First-principles data

Crystal & Symmetry & Case & Method & Density of states within about 0.2 eV of the Fermi level [states/eV per atom] \\
\hline
AgAl & R-3m & (11-20) surface, 10.4 Å film & LDA & 0.389 \\